First-principles data

The nearest metal to an H on metal at an O vacancy holding one H (charge +1) in amorphous InGaZnO$_4$ was studied in LAK ΔSCF on r2SCAN geometries (remark: not checked against measurements; a learned potential made the glass; some sites include a lasting rearrangement of the glass), where its 1σ spread of the Ga 2p core-level binding-energy shift over 22 sites where that atom is Ga equals 0.26 eV.